First-principles data

Task: estimate the r2SCAN meta-GGA result for Bi substituting for P (site 1 of 4) in β-ZnP2 (space group P21/c) (1 in 32).
Answer: lattice parameter a 8.856 Å, unit-cell edge length b 7.304 Å, unit cell dimension c 7.588 Å, mean distance between the dopant and its 4 nearest neighbours 2.581 Å and relative change in volume per atom 1.794 %

Task: estimate the r2SCAN meta-GGA result for Ru3IrCu2Al6 (space group P4/mmm).
Answer: lattice parameter a 3.004 Å and unit cell dimension c 17.55 Å

Q: What does r2SCAN meta-GGA give for Hg substituting for Cd (site 2 of 2) in Mg3Cd3Zn2Se8 (space group P-4) (1 in 6)?
A: The lattice parameter a is 5.949 Å, the unit cell dimension c is 11.89 Å, the mean distance between the dopant and its 4 nearest neighbours is 2.668 Å and the relative change in volume per atom is 0.144 %.

Task: estimate the r2SCAN meta-GGA result for Si$_{Al}$ in Al$_{6}$ZnPdSr$_{2}$ (space group #148) (sublattice concentration 1/24).
Answer: lattice parameter a 6.591 Å, unit cell dimension c 17.38 Å, mean distance between the dopant and its 7 nearest neighbours 2.692 Å and relative change in volume per atom -0.374 %

Q: What does HSE06 hybrid DFT give for Se$_{O}$ in La$_{2}$SrO$_{4}$ (space group #227) (sublattice concentration 1/16)?
A: The lattice parameter a is 10.41 Å, the mean distance between the dopant and its 4 nearest neighbours is 2.933 Å and the relative change in volume per atom is 3.193 %.

Task: estimate the r2SCAN meta-GGA result for Mg$_{In}$ in Ga$_{2}$In$_{4}$PdLa (space group #123) (sublattice concentration 1/16).
Answer: lattice parameter a 4.569 Å, unit cell dimension c 8.674 Å, mean distance between the dopant and its 9 nearest neighbours 2.964 Å and relative change in volume per atom -0.560 %

Task: estimate the r2SCAN meta-GGA result for GaMg$_{2}$ (space group #155).
Answer: lattice parameter a 5.348 Å and unit cell dimension c 14.60 Å

Q: What does r2SCAN meta-GGA give for C substituting for N in Zr5Al3N (space group P63/mcm) (1 in 4)?
A: The lattice parameter a is 8.244 Å, the unit cell dimension c is 5.646 Å, the mean distance between the dopant and its 6 nearest neighbours is 2.328 Å and the relative change in volume per atom is 0.490 %.

Q: What does r2SCAN meta-GGA give for Mn$_{3}$CrMo$_{2}$ (space group #166)?
A: The lattice parameter a is 4.738 Å and the unit cell dimension c is 11.41 Å.

Task: estimate the r2SCAN meta-GGA result for P substituting for N (site 4 of 5) in HfZr6C2N5 (space group Imm2) (1 in 10).
Answer: lattice parameter a 3.298 Å, unit-cell edge length b 4.661 Å, unit cell dimension c 23.19 Å, mean distance between the dopant and its 6 nearest neighbours 2.482 Å and relative change in volume per atom 3.711 %

Task: estimate the r2SCAN meta-GGA result for Co$_{5}$Fe (space group #123).
Answer: lattice parameter a 2.478 Å, unit cell dimension c 10.73 Å, ρ 8.836 g/cm3, mean nearest-neighbour (NN) spacing 2.464 Å and shortest interatomic distance d$_{min}$ 2.457 Å

Task: estimate the DFT (PBEsol) result for Mn substituting for Fe in La2FeIr3P4 (space group P-4m2) (1 in 4) (remark: doubtful).
Answer: lattice parameter a 4.146 Å, unit cell dimension c 9.500 Å, mean distance between the dopant and its 4 nearest neighbours 2.441 Å and relative change in volume per atom 0.351 %

Q: What does HSE06 hybrid DFT give for Si substituting for Zn in wurtzite ZnSe (space group P63mc) (1 in 18)?
A: The lattice parameter a is 4.031 Å, the unit cell dimension c is 6.687 Å, the mean distance between the dopant and its 4 nearest neighbours is 2.637 Å and the relative change in volume per atom is 1.469 %.

Q: What does r2SCAN meta-GGA give for InGa4PAs4 (space group Imm2)?
A: The lattice parameter a is 4.033 Å, the unit-cell edge length b is 4.033 Å, the unit cell dimension c is 28.64 Å, the ρ is 5.165 g/cm3, the mean nearest-neighbour (NN) spacing is 2.454 Å and the shortest interatomic distance d$_{min}$ is 2.404 Å.

Task: estimate the DFT (PBEsol) result for BiGaZn (space group #216).
Answer: lattice parameter a 6.560 Å, ρ 8.097 g/cm3, mean nearest-neighbour (NN) spacing 2.840 Å and shortest interatomic distance d$_{min}$ 2.840 Å

Task: estimate the r2SCAN meta-GGA result for InCu$_{2}$LaGe (space group #129).
Answer: lattice parameter a 4.293 Å, unit cell dimension c 10.62 Å, ρ 7.697 g/cm3, mean nearest-neighbour (NN) spacing 2.638 Å and shortest interatomic distance d$_{min}$ 2.388 Å